Calculated properties

thermal atomic layer deposition of RhAl from Rh(CH2CHCH2)3, followed by AlCl3 and then H2, on the mixed Al/Rh-terminated RhAl(110) surface, doses: 10 Pa for 2 s then 100 Pa for 10 s then 100 Pa for 10 s, with 5 s purges by a mean-field microkinetic model on r2SCAN+rVV10//rev-vdW-DF2 (worse than guessing on published processes) (remark: this model missed its lab check; the model has no sink for the precursor's carbon, so any that stays limits growth; self-limited growth, off the film's composition; not yet steady) → net per-cycle Rh growth at 100 °C 0.16 atoms/nm²
thermal ALD of Rh on Rh(100) from [RhCl(PF3)2]2, then SiH4, doses: 10 Pa for 2 s then 100 Pa for 10 s, with 5 s purges by a mean-field microkinetic model on rev-vdW-DF2 (worse than guessing on published processes) (remark: this model missed its lab check; some by-products' volatility is assumed; by-products leave only because the model's crowding weakens their binding; self-limited growth, with solid Rh2Si favoured; growth that counts as self-limited may still rise with the dose) → net per-cycle Rh growth at 300 °C 28 atoms/nm², net per-cycle Rh growth at 400 °C 30 atoms/nm²